With DFT (r2SCAN), we obtain for the (011) surface of LiTaO3 [Pnma] (ending in half a plane of O over half a plane of Li, half a plane of O and TaO) a surface energy of 0.75 J/m2.
Calculations on the (101) surface of L10 FePd [P4/mmm] (ending in FePd over FePd) with DFT (r2SCAN) yield a surface energy of 1.79 J/m2.
With DFT (r2SCAN), we obtain for the (20-1) surface of In2F3 [C2/m] (ending in F over In) a surface energy of 0.30 J/m2.
With DFT (r2SCAN), we obtain for the (201) surface plane of SrZrF6 [Cmme, #67] (outermost layer 2 F, subsurface 2 F and 2 F) a surface energy of 0.46 J/m2.
With DFT (r2SCAN), we obtain for the (100) surface plane of CaBe2Ge2-type YIr2Si2 (outermost layer YIr2Si2, subsurface YIr2Si2) a surface energy of 1.87 J/m2.
With DFT (r2SCAN), we obtain for the (001) surface of NiIr2 [Immm] (ending in half a plane of Ni over Ir) a surface energy of 2.77 J/m2.
Calculations on the (10-11) surface plane of Lu2CoAl3 [P6_3/mmc, #194] (outermost layer half a plane of Co, subsurface Al) with DFT (r2SCAN) yield a surface energy of 1.68 J/m2.
Calculations on the (110) surface of Cd2OS [I-42d] (ending in Cd over OS) with DFT (r2SCAN) yield a surface energy of 0.63 J/m2.
Calculations on the (10-11) surface plane of Pt3CuAg2 [P-3m1, #164] (outermost layer half a plane of Cu, subsurface Pt) with DFT (r2SCAN) yield a surface energy of 1.53 J/m2.
With DFT (r2SCAN), we obtain for the (010) surface plane of Sc2Mo3Si4 [Pnma, #62] (outermost layer Si, subsurface Sc) a surface energy of 2.00 J/m2.
With DFT (r2SCAN), we obtain for the (112) surface plane of ZrCuSiP [P4/nmm, #129] (outermost layer P, subsurface Zr) a surface energy of 1.55 J/m2.
With DFT (r2SCAN), we obtain for the (100) surface of Al2TeO6 [P42/mnm] (ending in 3 O over Al2Te) a surface energy of 1.72 J/m2.
With DFT (r2SCAN), we obtain for the (100) surface of Pd2RhTe4 [C2/m] (ending in Pd over Te) a surface energy of 0.16 J/m2.
With DFT (r2SCAN), we obtain for the (100) surface of ScGaO3 [C2/c] (ending in Ga over O) a surface energy of 1.17 J/m2.
With DFT (r2SCAN), we obtain for the (211) surface plane of body-centered cubic Mo (outermost layer Mo, subsurface Mo) a surface energy of 3.13 J/m2. Measurements on Mo (Im-3m) find a mean surface energy of 1.96 J/m² (solid-vapor, at the melting point).
Calculations on the (100) surface of Ba2ZnGe2OS6 [P-421m] (ending in S over Ba) with DFT (r2SCAN) yield a surface energy of 0.56 J/m2.
Calculations on the (0001) surface plane of YRu3Si2 [P6/mmm, #191] (outermost layer half a plane of YSi2, subsurface 3 Ru) with DFT (r2SCAN) yield a surface energy of 2.62 J/m2.
Calculations on the (121) surface of CaSnO3 [Imma] (ending in 2 O over O) with DFT (r2SCAN) yield a surface energy of 1.35 J/m2.
Calculations on the (011) surface plane of Sr3Ag4Sb4 [Immm, #71] (outermost layer SrAg, subsurface Sb) with r2SCAN+rVV10 yield a surface energy of 0.67 J/m2.
With DFT (r2SCAN), we obtain for the (010) surface of ScNiSi3 [Cmmm] (ending in 2 Si over Ni) a surface energy of 2.11 J/m2.
Calculations on the (101) surface plane of triclinic CuWO4 (outermost layer O, subsurface O) with DFT (r2SCAN) yield a surface energy of 0.63 J/m2.
With DFT (r2SCAN), we obtain for the (100) surface plane of ordered SrSn0.5Ge0.5 [P2_1/m, #11] (outermost layer Sn, subsurface Sr) a surface energy of 0.77 J/m2.
With DFT (r2SCAN), we obtain for the (011) surface plane of BaZn2(BO3)2 [P2_12_12_1, #19] (outermost layer Zn, subsurface BO4) a surface energy of 1.11 J/m2.
With DFT (r2SCAN), we obtain for the (001) surface plane of Co2Ge [Pnma, #62] (outermost layer Co, subsurface Ge) a surface energy of 1.52 J/m2.
With DFT (r2SCAN), we obtain for the (100) surface of Bi12SnO20 [I23] (ending in 2 O over 2 O and 4 Bi) a surface energy of 0.61 J/m2.
Calculations on the (11-26) surface plane of ZnPtF6 [R-3, #148] (outermost layer 2 F (out of 3 F), subsurface F (out of 3 F) and ZnPt) with DFT (r2SCAN) yield a surface energy of 0.65 J/m2.
With DFT (r2SCAN), we obtain for the (111) surface plane of low cordierite Mg2Al4Si5O18 (outermost layer half a plane of O, subsurface O and Mg) a surface energy of 1.57 J/m2.
Calculations on the (001) surface plane of Cs4Zn3F10 [Cmce, #64] (outermost layer half a plane of F, subsurface Zn) with DFT (r2SCAN) yield a surface energy of 0.35 J/m2.
Calculations on the (100) surface plane of HfTe3 [P2_1/m, #11] (outermost layer Te, subsurface Hf) with r2SCAN+rVV10 yield a surface energy of 0.36 J/m2.
Calculations on the (10-11) surface of Bi8Te3 [R-3m] (ending in Te over Bi, Bi and Bi) with r2SCAN+rVV10 yield a surface energy of 0.56 J/m2.
With DFT (r2SCAN), we obtain for the (10-11) surface plane of LaPd5 [P6/mmm, #191] (outermost layer half a plane of Pd, subsurface Pd and LaPd2) a surface energy of 1.50 J/m2.
With DFT (r2SCAN), we obtain for the (110) surface of SmBS3 [Pna21] (ending in B over 2 S) a surface energy of 0.55 J/m2.